First-principles data

Q: What does RPBE give for the (20-1) surface of Er3CuGe3 (C2/m)?
A: The C adsorption energy (RPBE) is 3.06 eV.

Task: estimate the RPBE result for a (211) slab of Th-Pd compound Th2Pd (I4/mcm).
Answer: C adsorption energy (RPBE) 0.92 eV, E_ads of CH3 (RPBE) 0.44 eV and RPBE adsorption energy of C relative to that of CH3 0.48 eV